DFT results

Calculations on CrCo₃ [No. 221] with r2SCAN meta-GGA (remark: doubtful: the cells may be in different spin or electronic states, so their differences needn't come from the stated change) yield a bulk modulus of 94 GPa.
With PET-MAD-S 1.6 (machine-learned potential), we obtain for Rh₂Pt₃ [No. 139] a bulk modulus of 231 GPa.